SOGGA run on monoclinic YPd₄Zn₈ [C2/m], aluminum-on-zinc substitution (12-fold site), on 1 of 16 sublattice sites (remark: doubtful: it includes the strain energy of another functional's geometry) finished: substitution energy E_sub = -0.6 eV